DFT results

Crystal & Symmetry & Functional & Smallest direct quasiparticle gap from G0W0 on top of HSE06 [eV] & E_g^dir − E_g (HSE06+G0W0) [eV] \\
\hline
Rb2AgNbSe4 & Fddd & G0W0 from HSE06 & 3.41 & 0.08 \\
Sc3GaO6 & R-3 & G0W0 from HSE06 & 7.66 & 0.08 \\